DD-PBE0 on HSE06 geometries run on wurtzite GaN in P6_3mc, scandium at the gallium position paired with the fluorine interstitial (Sc(Ga)–F(i)), charge 0, spin 1/2, about Cs symmetry, nucleus: Ga with 4 N at 1.89 to 1.96 Å, 1.89 Å from the atom with the most spin (remark: this charge is never the stable one) finished: ⁶⁹Ga quadrupolar coupling constant C_Q = 17.8 MHz, net spin within the atom's Voronoi cell = -0.002 electrons
PBEsol on HSE06 geometries run on β-Ga2O3 in C2/m, magnesium at the gallium position paired with zinc at the gallium position (MgGa–ZnGa), charge -1, spin 1/2, on the Ga site with 4 O at a mean 1.84 Å and the Ga site with 6 O at a mean 2.00 Å, about C1 symmetry, nucleus: Ga with 4 O at 1.83 to 1.86 Å, 3.3 Å from the atom with the most spin finished: ⁶⁹Ga quadrupolar coupling constant C_Q = -17.9 MHz, net spin within the atom's Voronoi cell = -0.001 electrons